Computed values

germanium in No. 194, substitutional C on the Ge site at the I3 (T2) (0001) stacking fault, net charge 0 e
functional: HSE06 on r²SCAN geometries (VASP)
remark: not checked against measurements
segregation energy at the site closest to the fault plane (negative = bound): 0.004 eV
segregation energy at the lowest-energy site near the fault (negative = bound): -0.036 eV